Simulation summary

crystal	method	valence offset (film less substrate) [eV]	conduction offset (film less substrate) [eV]
monoclinic AlGa₃N₄ (010) [wurtzite (11-20)] on tetragonal Cu₂ZnSnS₄ (100)	r2SCAN+rVV10 with HSE06 band edges	-1.74	0.666
tetragonal Cu₂ZnGeS₄ (001) on rhombohedral BaSnF₆ (101̄0)	r2SCAN+rVV10 with HSE06 band edges	6.10	0.00561